DFT results

Within DD-RSH-CAM, a Rh-on-La substitution in hexagonal La2O3 (space group P-3m1) (remark: less sure for a partly filled d or f shell; r2SCAN misplaces the host's 4f levels; the host's gap may be too wide) is found to have a (5+/2+) thermodynamic transition level above the valence band edge of 1.46 eV, a (5+/2+) thermodynamic transition level below the conduction band edge of 4.82 eV, a (0/-) thermodynamic transition level above the valence band edge of 2.79 eV, a (0/-) thermodynamic transition level below the conduction band edge of 3.49 eV, a (-/2-) thermodynamic transition level above the valence band edge of 3.79 eV and a (-/2-) thermodynamic transition level below the conduction band edge of 2.49 eV.

Within HSE06 on r2SCAN geometries, interstitial La in amorphous Si3N4 (mean over cells' lowest sites) (remark: not checked against measurements; a learned potential made the glass; the guest binds to a flaw of the glass in some cells; a charge between them is left out, as it didn't stay on the guest) is found to have a (3+/+) thermodynamic transition level above the valence band edge of 1.55 eV.

Within r²SCAN, a substitutional Ir atom in diamond-cubic Ge (space group Fd-3m) (net spin 1 μB at charge 0 and 0 μB at charge -1) (remark: the spin is unsure; one charge would lose its carrier to a band; this method missed its lab check) is found to have a (0/-) thermodynamic transition level above the valence band edge of 0.47 eV and a (0/-) thermodynamic transition level below the conduction band edge of -0.02 eV.

Within r2SCAN+rVV10 with HSE06 band edges, Ti in an interstitial position in AlIn3As4 (space group P-43m) (an ordered alloy) (remark: a lower state may be missing; spin-orbit coupling matters here, and is left out; less sure for a partly filled d or f shell; a charge may not be stable) is found to have a (3+/2+) thermodynamic transition level above the valence band edge of 0.50 eV, a (3+/2+) thermodynamic transition level below the conduction band edge of 0.54 eV, a (2+/+) thermodynamic transition level above the valence band edge of 0.68 eV and a (2+/+) thermodynamic transition level below the conduction band edge of 0.36 eV.

A Se-on-O substitution in wurtzite ZnO (space group P6_3mc) was studied in DD-RSH-CAM (remark: the host's gap may be too wide), where its (2+/0) thermodynamic transition level above the valence band edge equals 1.31 eV and its (2+/0) thermodynamic transition level below the conduction band edge equals 2.63 eV.

Measurements on InP (F-43m) find a defect level above the valence band of 0.48 eV (for Ni, first acceptor, substitutional, DLTS) and a defect level above the valence band of 0.48 eV (for Ni, first acceptor, isolated substitutional, DLTS). Within HSE, a Ni-on-In substitution in cubic InP (space group F-43m) (remark: may be too deep; less sure for a partly filled d or f shell; this method missed its lab check) is found to have a (0/-) thermodynamic transition level above the valence band edge of 0.34 eV and a (0/-) thermodynamic transition level below the conduction band edge of 1.07 eV.

Within HSE, N on O's site in amorphous Ga-Zn oxide (Ga:Zn = 5:1) (at an O site originally bonded to Ga at 1.84 Å, Ga at 1.92 Å, Ga at 1.96 Å) (remark: a learned potential made the glass; not checked against measurements, and a related check on crystals missed; one site in one model) is found to have a (+/-) thermodynamic transition level above the valence band edge of 2.03 eV.

Within dielectric-dependent range-separated hybrid r2SCAN, O on Te's site beside a vacancy of Te in the same plane in free-standing monolayer 2H-MoTe2 (remark: the defect holds the carrier little better than the perfect sheet does; such values missed their lab check) is found to have a (-/2-) thermodynamic transition level above the valence band edge of 2.23 eV, a (-/2-) thermodynamic transition level below the conduction band edge of -0.33 eV and a (-1/-2) charge transition level relative to the vacuum level of -3.17 eV.

Within HSE, Fe in an interstitial position in ZrHfO4 (space group P-1) (an ordered alloy) (remark: a lower state may be missing; less sure for a partly filled d or f shell; the host's gap may be too narrow; this method missed its lab check) is found to have a (3+/2+) thermodynamic transition level above the valence band edge of 1.88 eV, a (3+/2+) thermodynamic transition level below the conduction band edge of 3.57 eV, a (2+/+) thermodynamic transition level above the valence band edge of 3.43 eV, a (2+/+) thermodynamic transition level below the conduction band edge of 2.02 eV, a (+/0) thermodynamic transition level above the valence band edge of 4.61 eV and a (+/0) thermodynamic transition level below the conduction band edge of 0.84 eV.

Within dielectric-dependent range-separated hybrid r2SCAN, an adatom of Pt on free-standing monolayer 1T-HfS2 (remark: such values missed their lab check) is found to have a (2+/+) thermodynamic transition level above the valence band edge of 0.38 eV, a (2+/+) thermodynamic transition level below the conduction band edge of 2.68 eV, a (+2/+1) charge transition level relative to the vacuum level of -7.12 eV, a (+/0) thermodynamic transition level above the valence band edge of 0.74 eV, a (+/0) thermodynamic transition level below the conduction band edge of 2.32 eV and a (+1/0) charge transition level relative to the vacuum level of -6.76 eV.

Within DD-RSH-CAM, interstitial H in B-Nb2O5 (space group C2/c) (remark: a lower state may be missing; not checked against measurements) is found to have a (+/0) thermodynamic transition level above the valence band edge of 4.12 eV, a (+/0) thermodynamic transition level below the conduction band edge of 0.84 eV, a (0/-) thermodynamic transition level above the valence band edge of 4.67 eV and a (0/-) thermodynamic transition level below the conduction band edge of 0.30 eV.

Within DD-r2SCAN, an Y-on-Zr substitution in zircon-type ZrSiO4 (in its lowest form at each charge) (remark: not checked against measurements) is found to have a (0/-) thermodynamic transition level above the valence band edge of 0.86 eV, a pressure dependence of the (0/-1) level above E_V, d(E_T − E_V)/dP of -6 meV/GPa and a pressure derivative of the (0/-1) level depth below the conduction-band minimum of 33 meV/GPa.

Within r2SCAN with HSE06 band edges, Si in an interstitial position in Al7ScN8 (space group Cm) (an ordered alloy) (remark: a lower state may be missing; the guest may have taken a host atom's site; an unsure finite-size correction; the host's gap may be too narrow) is found to have a (4+/3+) thermodynamic transition level above the valence band edge of 2.42 eV, a (4+/3+) thermodynamic transition level below the conduction band edge of 2.93 eV, a (3+/2+) thermodynamic transition level above the valence band edge of 2.69 eV and a (3+/2+) thermodynamic transition level below the conduction band edge of 2.65 eV.

Within r²SCAN, an Ir-on-Si substitution in β-Si3N4 (in its lowest form at each charge) (remark: not checked against measurements) is found to have a (+/0) thermodynamic transition level above the valence band edge of 1.16 eV, a pressure dependence of the (+1/0) level above E_V, d(E_T − E_V)/dP of 3 meV/GPa and a pressure derivative of the (+1/0) level depth below the conduction-band minimum of 12 meV/GPa.

A C-on-Zn substitution in sphalerite ZnSe was studied in HSE (remark: the host's gap may be too narrow), where its (2+/+) thermodynamic transition level above the valence band edge equals 0.82 eV, its (2+/+) thermodynamic transition level below the conduction band edge equals 1.60 eV, its (+/0) thermodynamic transition level above the valence band edge equals 1.48 eV, its (+/0) thermodynamic transition level below the conduction band edge equals 0.94 eV, its (0/-) thermodynamic transition level above the valence band edge equals 1.90 eV and its (0/-) thermodynamic transition level below the conduction band edge equals 0.52 eV.

A Re-on-C substitution in 4H-SiC (on the 2a site with 4 Si neighbours at a mean 1.89 Å) was studied in HSE (remark: spin-orbit coupling matters here, and is left out; less sure for a partly filled d or f shell; the host's gap may be too narrow), where its (+/0) thermodynamic transition level above the valence band edge equals 1.77 eV, its (+/0) thermodynamic transition level below the conduction band edge equals 1.37 eV, its (0/-) thermodynamic transition level above the valence band edge equals 2.39 eV and its (0/-) thermodynamic transition level below the conduction band edge equals 0.75 eV.